At the r²SCAN level, Au5CuLa6 [Immm, #71] shows a states at the Fermi level of 0.83 per eV per atom.

At the r²SCAN level, Rh9Nb2Sc [P4/mmm, #123] shows a states at the Fermi level of 0.62 per eV per atom.

According to r2SCAN+rVV10, ZnLa2Te [Cmcm, #63] has a states at the Fermi level of 0.65 per eV per atom.

According to r²SCAN, Ga2PdRh3 [Pmc21, #26] has a states at the Fermi level of 0.65 per eV per atom.

According to r²SCAN, GaZn5Sc2 [Cmcm, #63] has a states at the Fermi level of 0.48 per eV per atom.

At the r²SCAN level, In3HgBa [I4mm, #107] shows a states at the Fermi level of 0.38 per eV per atom.

At the r²SCAN level, In3ZnSc5 [P63/mcm, #193] shows a states at the Fermi level of 0.78 per eV per atom.

According to r²SCAN, Sc4Rh7P6 [Im-3m] has a states at the Fermi level of 0.40 per eV per atom.

At the r²SCAN level, GaZn5Ir2 [Immm, #71] shows a states at the Fermi level of 0.27 per eV per atom.

At the r²SCAN level, Sc8Ge3Te4Se [R-3m, #166] shows a states at the Fermi level of 0.32 per eV per atom.

At the r²SCAN level, NiAs-type FeSb shows a states at the Fermi level of 0.51 per eV per atom.

At the r²SCAN level, VCo4Ni2 [P1] shows a states at the Fermi level of 0.84 per eV per atom.